First-principles data

Mg4NiCu2 in R-3m, neutral Cu_i, 28 atoms/cell; r2SCAN meta-GGA; density of states within about 0.4 eV of the Fermi energy: 0.363 states/eV per atom
C15 NbCr2 in Fd-3m, Si_Cr, on 1 of 16 sublattice sites; PET-OMat-S (machine-learned potential); ΔE_sub: -1.71 eV
Nb3Si2 in P4/mbm, Sn_Nb (4-fold site), on 1 of 18 sublattice sites; TPSS; density of states within about 0.4 eV of the Fermi energy: 0.534 states/eV per atom
HfZr3N4 in P4/mmm, (110) face, 9.1 Å thick film; PET-OMAD-S (machine-learned potential); surface energy γ: 1.41 J m⁻²
LaYSc2Zn2In2 in P-4m2; PET-OMat-S (machine-learned potential); ΔE_f: -0.35 eV atom⁻¹
Hf3TaS2Se6 in P2/m; r²SCAN+D3(BJ); density of states within about 0.4 eV of the Fermi energy: 0.295 states/eV per atom
LaBiRu2O6 in R3, neutral V_Ru (site 2 of 2), pure-element reservoirs, 30-atom supercell; DFT (PBEsol) (remark: doubtful: the cell, or its vacuum, may be too small for this result); formation energy: -0.56 eV
Ti3AlO in Cmcm, neutral V_Al, pure-element reservoirs, 30-atom supercell; HSE06 hybrid DFT (remark: doubtful: it includes the strain energy of another functional's geometry); formation energy: 3.09 eV
Sn4MgZnO6 in Pm; r2SCAN meta-GGA; strong-absorption onset (α = 10 μm⁻¹): 2.000 eV; reflectivity R(λ = 589 nm): 25.34 %; refractive index at 589 nm: 2.886; extinction coefficient at 589 nm: 0.600; refractive index at 193 nm: 1.702; extinction coefficient at 193 nm: 1.011
MgY2O4 in Imma, Sr_Y (6-fold site), on 1 of 8 sublattice sites; AM05 (remark: doubtful: the moment doesn't fit the electron count, so bands are partly filled on this k-mesh); net magnetic moment of the simulation cell (spin only): 0.898 μB; maximum local spin moment: 0.124 μB
In4GeS3 in I4/mmm, (100) face, 13.9 Å thick film; BEEF-vdW; density of states within about 0.2 eV of the Fermi energy: 0.257 states/eV per atom
Mg3La2Zn3 in R3m, (11-20) surface, 5.0 Å film; SG4 (remark: doubtful: it includes the strain energy of another functional's geometry); surface energy γ: 1.03 J m⁻²
Mg4LaCu in P-62m, Ag substituting for Mg (next to 2 Cu, 2 La and 8 Mg), 1 in 24; r2SCAN meta-GGA; a-axis length: 10.32 Å; lattice parameter c: 4.502 Å; average of the 12 shortest interatomic distances from the doping site: 3.079 Å; relative variation of the volume per atom: -0.866 %
Mg3Zr3Sc in Cmcm; r2SCAN meta-GGA; Sc–neighbour distance averaged over the 12 closest atoms: 3.189 Å
Y2CI2 in P-3m1, sheet, 1 layer; rVV10; CBM depth below vacuum: 4.69 eV
CaLa2Au6 in P6/mmm; r2SCAN meta-GGA; density of states within about 0.4 eV of the Fermi energy: 0.589 states/eV per atom
Zn3Ga2Ge3N8 in Cmm2, In_Ga (site 1 of 2), on 1 of 4 sublattice sites; r2SCAN meta-GGA; ΔE_sub: 1.61 eV
CoPt2Cu in I4/mmm, (100) face, 3.8 Å thick film; DFT (PBEsol); workfunction: 5.38 eV
Mg2Zn3S2Te3 in R3m; DFT (PBEsol); ΔE_f: -0.69 eV atom⁻¹
ZnTa2O6 in Imm2, (100) face, 11.3 Å thick film; DFT (PBEsol); CBM depth below vacuum: 3.37 eV
Y2Cu2O2SeS in Imma; HSE06 hybrid DFT; electron effective mass m*: 0.30 m_e
LaRu2GeP in I4mm, (100) face, 6.2 Å thick film; r2SCAN meta-GGA; surface energy γ: 1.88 J m⁻²
NiAuZn3 in P21/m; PET-OMat-S (machine-learned potential) (remark: without LO-TO splitting); top zone-centre optical mode: 199 cm^-1
chalcopyrite CuGaTe2, Li_Cu, on 1 of 8 sublattice sites; r²SCAN+D3(BJ)-ATM; ΔE_sub: -1.53 eV